DFT results

At the RPBE level, Rh6GeSi (P4/mmm) shows an average DOS within approximately ±0.2 eV of the Fermi level of 1.153 states/eV per atom.